Simulation summary

the transfer of one hydrogen atom from HCOOH* to the surface, leaving COOH*, on Mo(110) initially covered with 2.3 Cp rings/nm² (in-plane cell area 1.75 nm²) was studied in RPBE//rev-vdW-DF2 (remark: any barrier to entering the layer is left out), where its transition-state energy referenced to the vapor-phase reactant equals -0.14 eV. CH3CH2OH* → CH3CH2O* + H* on ethylbenzene-precovered Ru(0001) (1.3 molecules/nm²) (1.59 nm² cell, PhEt: ethylbenzene) was studied in r²SCAN+rVV10//rev-vdW-DF2 (remark: the same calculation in rev-vdW-DF2 missed its lab check on clean surfaces' barriers; any barrier to entering the layer is left out), where its transition-state energy referenced to the vapor-phase reactant equals -0.14 eV.